{"compound": "Zn2SnO4", "space_group": "P4122", "system": "La-for-Sn substitution", "method": "r²SCAN with HSE06 band edges + a polaron self-interaction correction", "remark": "less sure for a partly filled d or f shell; the host's gap may be too narrow; this method missed its lab check", "acceptor ionization energy (0/−1) [eV]": 0.98, "(0/−1) level's depth below the conduction band minimum [eV]": 2.29}
{"compound": "MgZnSe2", "space_group": "P-4m2", "system": "Sb on Se's site, an ordered alloy", "method": "HSE06 hybrid DFT", "remark": "the host's gap may be too narrow; not checked against measurements", "(+1/0) level relative to the valence band maximum [eV]": 0.75, "donor ionization energy (+1/0) [eV]": 2.20, "acceptor ionization energy (0/−1) [eV]": 1.58, "(0/−1) level's depth below the conduction band minimum [eV]": 1.36}
{"compound": "3C-SiC", "system": "Cu-for-Si substitution, total magnetization (μB): 2 for q = +1, 3 for q = 0", "method": "DD-r²SCAN", "remark": "the spin is unsure", "(+1/0) level relative to the valence band maximum [eV]": 0.28, "donor ionization energy (+1/0) [eV]": 2.33}
{"compound": "HfO2", "space_group": "Pca21", "system": "interstitial P", "method": "DD-RSH-CAM", "remark": "a lower state may be missing; the guest may have taken a host atom's site; this method missed its lab check", "(−1/−3) level relative to the valence band maximum [eV]": 4.85, "(−1/−3) level's depth below the conduction band minimum [eV]": 2.28}